crystal  case  method  result
the transition state of the gas-phase protolysis Ni(CH2CHCH2)Cp + PH3 → Ni(PH2)Cp + CH3CHCH2  triplet path  ωB97X-D3(BJ)  bond-forming H···C distance 1.46 Å; H–C Mayer bond order (forming bond) 0.44
Zn(C2H5)(NH2)···NH3 precursor complex on the gas-phase protolysis pathway to Zn(NH2)2 + C2H6  in the singlet electronic state  ωB97X-D3(BJ)  r(H–C) for the bond made in the reaction 3.38 Å; Mayer bond order (MBO) of the H–C bond created during the reaction 0.00
transition state of the gas-phase protolysis TaCp(CO)4 + HBr → TaBr(CO)4 + CpH  singlet pathway  ωB97X-D3(BJ)  bond-forming H···C distance 1.22 Å; H–C Mayer bond order (forming bond) 0.61
the transition state of the gas-phase protolysis Pt(CH3)2(cod) + CH3SH → Pt(CH3S)(CH3)(cod) + CH4  singlet path; cod: 1,5-cyclooctadiene  ωB97X-D3(BJ)  bond-forming H···C distance 1.50 Å; H–C Mayer bond order (forming bond) 0.32
Ta(CH3)3Cl2···CH3SH precursor complex on the gas-phase protolysis pathway to Ta(CH3S)(CH3)2Cl2 + CH4  in the singlet electronic state  ωB97X-D3(BJ)  r(H–C) for the bond made in the reaction 2.71 Å; Mayer bond order (MBO) of the H–C bond created during the reaction 0.00
transition state for the gas-phase protolysis reaction AlH(CH3)2 + HBr → AlH(CH3)Br + CH4  singlet pathway  ωB97X-D3(BJ)  bond-forming H···C distance 1.72 Å; H–C Mayer bond order (forming bond) 0.18
transition state for the protolysis reaction Ti(CH3)Cl3 + (CH3)2NNH2 → Ti(CH3N(CH3)NH)Cl3 + CH4 in the gas phase  singlet pathway  ωB97X-D3(BJ)  bond-forming H···C distance 1.49 Å; H–C Mayer bond order (forming bond) 0.38